First-principles data

Within PBE+D3, MgCaCl<sub>4</sub> (C2/m) is found to have a calculated band gap of 5.06 eV.
Within PW91, a neutral In-on-Ga antisite defect (In<sub>Ga</sub>) in GaIn<sub>2</sub>ScO<sub>6</sub> (R3) (40 atoms/cell) is found to have a calculated widest gap near the Fermi level of 2.470 eV and a calculated gap between filled and empty levels of 2.470 eV.